Computed values

Within PET-OMAD-S+D3(BJ) (machine-learned potential), hexagonal Ti3Si3N8 (No. 174) is found to have a K_0 of 177 GPa.